Relaxed structures from a DFT study of the Te vacancy at the Cd core of the 30° Shockley partial in CdTe (F-43m)

They can include metastable forms and reference structures, such as a clean host or a free molecule. Learned potentials proposed many of the starting structures, and made any amorphous part.

The defect in the dipole's cell (Cd288Te287, charge -1, net moment 1 μB), relaxed in r2SCAN:
575
Lattice="24.8616 -22.7179 1.0841 23.4425 22.7179 -1.3517 0 0 18.5481" pbc="T T T"
Cd 33.185 11.864 -0.661
Te 30.522 10.882 -0.551
Cd 17.075 11.779 -0.567
Te 17.104 14.647 -0.574
Te 27.895 7.092 -0.451
Cd 30.561 8.05 -0.529
Te 22.474 10.857 -0.495
Cd 25.154 11.808 -0.493
Te 25.162 14.65 -0.474
Cd 19.794 15.595 -0.499
Cd 27.845 15.614 -0.511
Cd 27.986 4.256 -0.357
Cd 22.492 8.009 -0.449
Te 19.832 18.449 -0.44
Te 27.882 18.45 -0.429
Cd 22.537 19.397 -0.395
Te 30.947 -0.489 -0.132
Cd 17.452 0.38 -0.054
Cd 25.543 0.478 -0.13
Te 20.362 -4.237 0.126
Cd 23.023 -3.298 0.058
Cd 31.113 -3.324 0.095
Te 36.582 -4.201 0.183
Te 17.765 -8.024 0.344
Cd 36.586 -7.072 0.316
Cd 15.042 -3.24 0.342
Cd 12.414 -7.072 0.614
Cd 39.244 -3.311 0.602
Te 9.737 -8.037 0.732
Te 12.396 -4.275 0.688
Cd 7.126 -3.284 0.844
Te 39.587 -0.46 0.812
Te 47.492 -0.474 0.818
Cd 44.821 0.488 0.83
Te 7.211 -0.449 0.96
Cd 4.571 0.5 1.075
Te 4.859 3.333 1.323
Cd 7.584 4.253 1.336
Cd 39.932 4.39 1.323
Te 7.648 7.107 1.439
Te 39.916 7.198 1.414
Cd 37.202 0.73 1.493
Te 13.116 3.184 1.618
Te 37.248 3.492 1.629
Cd 10.365 7.982 1.552
Cd 34.568 8.082 1.6
Te 34.539 10.905 1.636
Cd 13.06 11.796 1.636
Te 15.761 7.041 1.732
Cd 15.778 4.172 1.785
Cd 31.988 4.264 1.84
Te 31.917 7.095 1.782
Cd 18.439 7.987 1.816
Te 18.435 10.848 1.758
Te 26.503 10.87 1.827
Cd 21.116 11.796 1.816
Cd 29.179 11.83 1.772
Te 21.134 14.649 1.821
Te 29.175 14.663 1.802
Cd 23.822 15.597 1.844
Te 21.278 3.31 1.939
Te 23.864 7.088 1.878
Cd 26.539 8.031 1.866
Te 23.864 18.441 1.917
Cd 26.556 19.408 1.893
Cd 13.592 0.312 1.992
Te 29.34 3.298 1.971
Cd 23.948 4.245 1.977
Te 26.914 -0.473 2.194
Te 34.848 -0.505 2.195
Cd 21.526 0.48 2.182
Cd 29.58 0.473 2.17
Te 18.884 -0.475 2.26
Cd 24.374 -18.441 2.433
Te 32.495 -4.26 2.436
Te 24.389 -4.241 2.382
Cd 27.061 -3.308 2.373
Te 21.69 -19.41 2.5
Te 24.464 -15.602 2.527
Cd 27.151 -14.654 2.5
Te 27.173 -11.81 2.523
Cd 29.86 -10.879 2.538
Te 21.784 -8.014 2.541
Te 29.849 -8.031 2.493
Cd 24.457 -7.075 2.483
Cd 32.536 -7.113 2.548
Cd 19.01 -3.3 2.452
Cd 35.189 -3.346 2.486
Cd 19.158 -14.605 2.626
Te 35.238 -11.867 2.618
Cd 21.819 -10.843 2.568
Te 37.932 -8.049 2.646
Te 16.372 -4.278 2.625
Te 19.143 -11.784 2.668
Cd 16.418 -7.089 2.672
Cd 40.621 -7.129 2.829
Cd 13.766 -10.848 2.854
Te 13.751 -8.036 2.915
Te 40.671 -4.265 2.875
Cd 11.116 -3.277 3.034
Cd 43.382 -3.335 2.986
Cd 8.41 -7.082 3.06
Te 8.431 -4.26 3.146
Te 43.561 -0.491 3.195
Cd 40.94 0.535 3.164
Te 11.177 -0.471 3.326
Cd 8.56 0.529 3.265
Te 3.217 -0.466 3.38
Cd 0.56 0.487 3.412
Te 41.166 3.33 3.631
Te 8.938 3.341 3.663
Cd 38.585 8.121 3.751
Cd 11.709 4.177 3.865
Te 11.694 7.045 3.895
Te 35.907 7.197 3.94
Cd 35.876 4.394 3.965
Cd 14.392 7.955 4.046
Te 14.399 10.83 3.968
Cd 33.195 11.844 3.967
Te 17.216 3.287 4.148
Te 19.818 7.076 4.147
Cd 30.569 8.044 4.105
Te 22.471 10.865 4.139
Te 30.526 10.875 4.082
Cd 17.08 11.774 4.074
Cd 25.152 11.813 4.144
Te 17.108 14.635 4.061
Cd 19.798 15.575 4.148
Cd 27.841 15.617 4.124
Te 33.297 3.315 4.204
Cd 19.889 4.226 4.247
Te 27.902 7.086 4.184
Cd 22.495 8.018 4.19
Te 25.158 14.655 4.161
Te 19.85 18.426 4.219
Te 27.874 18.453 4.204
Te 25.327 3.306 4.306
Cd 27.99 4.25 4.286
Cd 22.547 19.384 4.25
Te 14.902 -0.498 4.501
Te 22.903 -0.465 4.509
Te 30.89 -0.501 4.53
Cd 25.564 0.476 4.51
Cd 33.513 0.509 4.517
Cd 17.527 0.474 4.582
Te 25.688 -19.4 4.748
Cd 28.388 -18.445 4.729
Te 28.424 -4.255 4.703
Cd 23.031 -3.297 4.698
Cd 31.108 -3.339 4.739
Cd 20.403 -18.431 4.83
Te 28.481 -15.6 4.815
Cd 31.182 -14.673 4.847
Cd 23.14 -14.643 4.849
Cd 25.828 -10.865 4.84
Te 25.805 -8.025 4.804
Cd 28.484 -7.096 4.804
Te 20.375 -4.247 4.77
Te 36.614 -4.21 4.839
Te 20.462 -15.599 4.932
Te 23.149 -11.807 4.883
Te 31.207 -11.819 4.86
Cd 33.908 -10.915 4.938
Te 33.908 -8.048 4.873
Cd 20.433 -7.073 4.865
Cd 15.024 -3.279 4.943
Cd 17.798 -10.851 4.997
Te 17.77 -8.033 4.986
Cd 36.589 -7.087 4.953
Te 15.12 -11.782 5.16
Cd 39.322 -3.364 5.212
Cd 12.414 -7.087 5.251
Te 12.391 -4.28 5.346
Te 9.737 -8.051 5.365
Cd 7.121 -3.287 5.472
Te 39.601 -0.496 5.503
Te 47.558 -0.489 5.479
Cd 44.913 0.487 5.53
Te 7.211 -0.451 5.585
Cd 4.565 0.498 5.714
Cd 12.485 0.305 5.825
Te 4.861 3.331 5.96
Cd 7.593 4.244 5.993
Cd 39.948 4.369 5.986
Te 7.649 7.099 6.086
Te 39.926 7.178 6.054
Te 13.031 3.17 6.183
Cd 10.371 7.958 6.235
Cd 37.254 0.738 6.263
Te 37.254 3.498 6.287
Cd 34.563 8.098 6.288
Te 34.539 10.917 6.285
Cd 13.054 11.79 6.275
Cd 15.744 4.076 6.441
Te 15.736 6.975 6.373
Te 31.913 7.106 6.432
Te 18.43 10.815 6.393
Cd 29.179 11.823 6.405
Te 29.17 14.656 6.434
Cd 31.97 4.28 6.531
Te 23.869 7.087 6.512
Cd 18.408 7.95 6.455
Cd 26.543 8.028 6.5
Te 26.503 10.868 6.459
Cd 21.107 11.78 6.458
Te 21.134 14.634 6.469
Cd 23.82 15.59 6.486
Cd 26.56 19.405 6.536
Te 21.287 3.31 6.582
Te 29.334 3.291 6.622
Cd 23.957 4.245 6.617
Te 23.868 18.435 6.567
Te 26.916 -0.474 6.85
Cd 21.541 0.478 6.815
Te 18.897 -0.468 6.892
Te 34.874 -0.5 6.863
Cd 29.583 0.465 6.868
Te 24.391 -4.242 7.024
Cd 27.062 -3.31 7.015
Cd 24.374 -18.442 7.075
Cd 27.148 -14.653 7.134
Te 29.846 -8.031 7.128
Cd 24.455 -7.077 7.121
Te 32.491 -4.261 7.076
Cd 35.184 -3.359 7.123
Cd 18.996 -3.297 7.073
Te 21.689 -19.406 7.151
Te 24.462 -15.603 7.162
Te 27.17 -11.81 7.158
Cd 29.857 -10.878 7.172
Cd 21.818 -10.847 7.207
Te 21.783 -8.018 7.184
Cd 32.534 -7.116 7.177
Cd 19.167 -14.617 7.265
Te 35.237 -11.884 7.269
Te 19.144 -11.795 7.307
Te 37.929 -8.057 7.288
Cd 16.418 -7.074 7.302
Te 16.359 -4.266 7.257
Cd 13.771 -10.849 7.492
Cd 40.622 -7.151 7.462
Te 40.679 -4.291 7.53
Te 13.755 -8.036 7.553
Cd 43.381 -3.35 7.629
Cd 8.404 -7.088 7.691
Cd 11.073 -3.219 7.66
Te 8.414 -4.268 7.778
Te 43.583 -0.507 7.846
Cd 40.978 0.536 7.845
Cd 8.622 0.423 7.898
Te 3.221 -0.469 8.031
Te 11.216 -0.486 8.15
Cd 0.562 0.482 8.098
Te 8.919 3.278 8.309
Te 41.165 3.333 8.305
Cd 38.588 8.109 8.392
Cd 11.694 4.03 8.522
Te 11.702 6.947 8.547
Te 35.92 7.16 8.595
Te 14.392 10.816 8.603
Cd 33.184 11.86 8.608
Cd 35.906 4.343 8.671
Cd 14.372 7.94 8.67
Te 30.521 10.878 8.721
Cd 17.08 11.743 8.707
Te 17.12 14.605 8.684
Te 17.204 3.237 8.791
Te 19.812 7.066 8.782
Te 27.896 7.087 8.824
Cd 22.491 8.007 8.822
Cd 30.561 8.046 8.757
Te 22.472 10.856 8.777
Cd 25.153 11.806 8.779
Te 25.161 14.648 8.8
Cd 19.8 15.577 8.792
Cd 27.844 15.613 8.76
Te 27.882 18.448 8.843
Te 25.329 3.306 8.949
Te 33.308 3.31 8.863
Cd 19.859 4.212 8.875
Cd 27.992 4.252 8.939
Te 19.845 18.431 8.874
Cd 22.545 19.389 8.893
Te 14.86 -0.546 8.962
Te 22.899 -0.464 9.153
Te 30.976 -0.483 9.193
Cd 17.449 0.379 9.216
Cd 25.56 0.475 9.162
Te 28.435 -4.247 9.342
Cd 23.024 -3.297 9.336
Cd 33.632 0.521 9.254
Te 25.685 -19.402 9.392
Cd 28.386 -18.448 9.364
Te 25.81 -8.022 9.441
Cd 28.489 -7.09 9.441
Te 20.364 -4.239 9.401
Cd 31.116 -3.324 9.389
Cd 20.397 -18.434 9.488
Te 28.474 -15.601 9.451
Cd 31.171 -14.669 9.48
Cd 23.145 -14.644 9.489
Te 23.153 -11.808 9.521
Te 31.201 -11.816 9.495
Cd 25.831 -10.862 9.478
Te 33.901 -8.04 9.509
Cd 20.429 -7.065 9.503
Te 36.602 -4.219 9.474
Te 20.468 -15.602 9.575
Cd 33.898 -10.902 9.569
Cd 17.797 -10.849 9.632
Te 17.766 -8.029 9.618
Cd 36.584 -7.09 9.592
Cd 15.04 -3.239 9.614
Te 15.121 -11.791 9.795
Cd 39.295 -3.306 9.814
Cd 12.411 -7.071 9.884
Te 9.735 -8.04 10
Te 12.394 -4.274 9.958
Te 39.457 -0.477 10.045
Cd 7.125 -3.286 10.115
Te 47.498 -0.483 10.144
Te 7.21 -0.451 10.237
Cd 44.826 0.468 10.241
Cd 4.571 0.498 10.358
Te 4.858 3.332 10.597
Cd 7.582 4.251 10.609
Cd 39.895 4.364 10.67
Te 7.646 7.105 10.714
Te 39.929 7.177 10.695
Cd 10.364 7.976 10.825
Te 13.116 3.184 10.89
Cd 34.555 8.106 10.913
Te 34.535 10.925 10.915
Cd 13.058 11.788 10.911
Te 37.265 3.396 10.969
Te 15.76 7.04 11.007
Te 18.435 10.843 11.043
Cd 29.178 11.831 11.043
Cd 15.777 4.171 11.058
Te 23.862 7.088 11.149
Te 31.914 7.096 11.07
Cd 18.44 7.983 11.094
Cd 26.537 8.031 11.139
Te 26.503 10.87 11.098
Cd 21.119 11.786 11.094
Te 21.141 14.638 11.109
Te 29.176 14.663 11.072
Cd 23.828 15.591 11.123
Te 21.276 3.311 11.213
Cd 31.999 4.265 11.213
Te 23.877 18.434 11.201
Cd 26.567 19.405 11.171
Cd 13.594 0.313 11.264
Te 29.349 3.296 11.263
Cd 23.946 4.246 11.25
Te 18.881 -0.474 11.53
Te 26.943 -0.467 11.485
Cd 21.522 0.482 11.451
Cd 29.619 0.471 11.508
Te 35.001 -0.449 11.592
Cd 24.373 -18.446 11.72
Te 24.396 -4.238 11.657
Te 32.499 -4.25 11.721
Cd 19.01 -3.299 11.725
Cd 27.068 -3.302 11.652
Cd 35.176 -3.292 11.732
Te 21.687 -19.422 11.801
Te 24.461 -15.606 11.803
Cd 27.147 -14.654 11.774
Te 27.171 -11.81 11.797
Cd 29.857 -10.876 11.811
Cd 21.82 -10.844 11.842
Te 21.788 -8.014 11.816
Te 29.846 -8.027 11.766
Cd 24.46 -7.073 11.758
Cd 32.532 -7.103 11.814
Cd 19.164 -14.612 11.9
Te 35.236 -11.872 11.892
Te 19.146 -11.791 11.942
Te 37.926 -8.055 11.93
Cd 16.418 -7.087 11.943
Te 16.371 -4.275 11.897
Cd 37.561 0.707 11.888
Cd 13.767 -10.844 12.119
Cd 40.636 -7.19 12.073
Te 40.702 -4.313 12.095
Te 13.751 -8.032 12.183
Cd 8.41 -7.081 12.328
Cd 11.117 -3.276 12.306
Cd 43.401 -3.309 12.284
Te 8.433 -4.259 12.416
Te 43.37 -0.467 12.534
Cd 8.565 0.532 12.536
Cd 40.706 0.549 12.453
Te 11.18 -0.47 12.598
Te 3.224 -0.469 12.669
Cd 0.57 0.484 12.722
Te 8.941 3.343 12.935
Te 41.168 3.336 12.972
Cd 38.574 8.14 13.007
Cd 11.713 4.178 13.139
Te 11.697 7.047 13.169
Te 35.909 7.205 13.227
Te 14.401 10.833 13.244
Cd 33.188 11.862 13.244
Cd 35.963 4.4 13.291
Cd 14.394 7.956 13.321
Te 17.101 14.648 13.347
Te 17.215 3.288 13.421
Te 19.817 7.078 13.426
Cd 30.562 8.054 13.385
Te 22.475 10.862 13.417
Te 30.523 10.885 13.357
Cd 17.08 11.781 13.357
Cd 25.156 11.809 13.419
Te 25.165 14.651 13.438
Cd 19.796 15.573 13.425
Cd 27.848 15.615 13.399
Te 33.367 3.281 13.502
Cd 19.887 4.228 13.521
Te 27.896 7.091 13.457
Cd 22.496 8.015 13.465
Te 19.859 18.43 13.502
Te 27.885 18.45 13.479
Cd 22.56 19.392 13.526
Te 25.322 3.31 13.579
Cd 27.986 4.255 13.567
Te 14.903 -0.496 13.773
Te 22.894 -0.464 13.778
Te 31.005 -0.459 13.841
Cd 25.552 0.48 13.776
Cd 17.527 0.476 13.853
Te 25.696 -19.401 14.029
Cd 28.394 -18.444 14.005
Te 20.376 -4.244 14.042
Te 28.443 -4.239 13.978
Cd 23.034 -3.295 13.971
Cd 31.119 -3.294 14.029
Cd 33.701 0.457 13.993
Cd 20.407 -18.43 14.129
Te 28.479 -15.599 14.089
Cd 31.18 -14.676 14.122
Cd 23.143 -14.639 14.126
Te 31.199 -11.823 14.134
Cd 25.833 -10.857 14.115
Te 33.877 -8.066 14.146
Te 25.815 -8.017 14.079
Cd 20.436 -7.069 14.137
Cd 28.494 -7.081 14.081
Te 36.492 -4.233 14.142
Te 20.465 -15.597 14.211
Te 23.154 -11.802 14.158
Cd 33.899 -10.933 14.213
Cd 36.543 -7.118 14.23
Cd 15.025 -3.277 14.215
Cd 17.801 -10.844 14.266
Te 17.773 -8.025 14.257
Te 15.121 -11.764 14.426
Cd 39.238 -3.96 14.426
Cd 12.416 -7.083 14.521
Te 9.736 -8.036 14.64
Te 12.392 -4.276 14.619
Cd 7.13 -3.288 14.747
Cd 38.693 0.757 14.706
Te 47.494 -0.48 14.753
Cd 44.833 0.483 14.828
Te 7.227 -0.451 14.86
Cd 4.586 0.501 14.99
Cd 12.487 0.306 15.099
Te 4.872 3.334 15.233
Cd 7.602 4.248 15.267
Cd 39.833 4.453 15.289
Te 39.924 7.244 15.32
Te 7.655 7.104 15.359
Te 13.033 3.173 15.458
Te 37.297 3.258 15.499
Cd 10.377 7.963 15.509
Cd 34.55 8.12 15.55
Cd 13.06 11.804 15.549
Te 15.738 6.978 15.648
Te 34.535 10.936 15.558
Cd 15.746 4.079 15.716
Te 31.909 7.107 15.699
Cd 18.408 7.96 15.733
Te 18.429 10.827 15.676
Te 26.504 10.87 15.736
Cd 21.111 11.78 15.733
Cd 29.179 11.828 15.682
Te 21.137 14.634 15.741
Te 29.174 14.66 15.712
Cd 31.998 4.273 15.773
Te 23.868 7.089 15.788
Cd 26.542 8.031 15.774
Cd 23.825 15.591 15.759
Te 23.876 18.435 15.839
Cd 26.569 19.405 15.809
Te 21.283 3.311 15.855
Te 29.344 3.303 15.888
Cd 23.952 4.247 15.888
Te 26.902 -0.472 16.11
Cd 21.534 0.479 16.084
Cd 29.562 0.472 16.099
Te 18.892 -0.467 16.164
Te 35.366 -0.323 16.162
Te 24.394 -4.238 16.296
Te 32.525 -4.225 16.347
Cd 18.996 -3.296 16.345
Cd 27.066 -3.305 16.285
Te 21.706 -19.409 16.434
Cd 24.385 -18.434 16.352
Te 24.467 -15.595 16.438
Cd 27.153 -14.644 16.409
Te 27.178 -11.8 16.433
Cd 29.864 -10.862 16.447
Te 29.862 -8.013 16.404
Cd 24.46 -7.072 16.395
Cd 35.145 -3.105 16.437
Cd 19.175 -14.596 16.536
Te 35.244 -11.878 16.543
Cd 21.824 -10.836 16.48
Te 21.788 -8.008 16.457
Cd 32.55 -7.08 16.458
Te 16.359 -4.263 16.53
Te 19.149 -11.776 16.579
Te 37.934 -8.039 16.558
Cd 16.419 -7.07 16.574
Cd 40.625 -7.108 16.75
Cd 13.77 -10.84 16.76
Te 13.755 -8.028 16.826
Te 40.656 -4.214 16.806
Cd 40.66 0.615 16.844
Cd 43.397 -3.263 16.871
Cd 11.078 -3.218 16.937
Cd 8.407 -7.083 16.97
Te 8.418 -4.264 17.056
Te 43.354 -0.428 17.075
Cd 8.631 0.425 17.175
Te 3.226 -0.468 17.292
Cd 0.569 0.485 17.336
Te 11.224 -0.485 17.426
Te 41.173 3.377 17.541
Te 8.924 3.281 17.585
Cd 38.568 8.13 17.656
Cd 11.697 4.035 17.797
Cd 35.941 4.305 17.777
Te 11.706 6.953 17.822
Te 35.918 7.133 17.825
Cd 14.376 7.948 17.944
Te 14.395 10.825 17.875
Te 17.204 3.237 18.066
Te 33.331 3.28 18.091
Te 19.814 7.067 18.056
Te 14.864 -0.546 18.24
Cd 33.615 0.431 18.24
Te 25.323 3.309 18.219
Cd 19.859 4.213 18.15
Te 22.886 -0.465 18.423
Cd 28.396 -18.442 18.636
Te 28.433 -4.249 18.614
Te 25.699 -19.401 18.661
Cd 20.4 -18.4 18.744
Te 28.479 -15.596 18.724
Te 25.813 -8.019 18.716
Cd 28.492 -7.09 18.716
Te 20.473 -15.574 18.848
Cd 31.176 -14.664 18.753
Cd 23.152 -14.63 18.763
Te 23.157 -11.796 18.795
Te 31.206 -11.81 18.768
Cd 25.837 -10.857 18.753
Cd 33.902 -10.895 18.842
Te 33.907 -8.033 18.783
Cd 20.428 -7.063 18.775
Cd 17.795 -10.844 18.905
Te 15.115 -11.773 19.07
